r2SCAN meta-GGA gives tetragonal InZn3Sr (space group I4mm, no. 107) an elastic modulus c11 of 96.4 GPa, an elastic modulus c12 of 17.0 GPa, an elastic modulus c13 of 43.8 GPa, an elastic modulus c33 of 73.1 GPa, an elastic modulus c44 of 18.6 GPa and an elastic modulus c66 of 20.6 GPa.